Simulation summary

We ran DFT-r2SCAN on wollastonite (CaSiO3) in P-1, No. 2 and found that its calculated band gap is 5.6 eV.
When BaLaAuS3 in Cmcm, No. 63 is calculated with r2SCAN+rVV10, the density is 6.14 g/cm³, the energy above competing phases is 28 meV/atom and the cohesive energy is 5.12 eV/atom.
When the (31-1) surface of PtIn in C2/m is calculated with DFT-r2SCAN, the surface energy is 1.1 J/m2.
We ran DFT-r2SCAN on GdNiSi2 in Cmcm, No. 63 and found that its net moment is 0.0 μB/atom.